Simulation summary

PBEsol gives Y8C2BiPb3 (space group Amm2) (+1.6% biaxial strain in the (001) plane) an average volume per atom of 26.4 A^3/atom.
r2SCAN+rVV10 predicts that trigonal Ta3TiSi2C6 (space group P3m1) has a calculated E_g of 0.00 eV.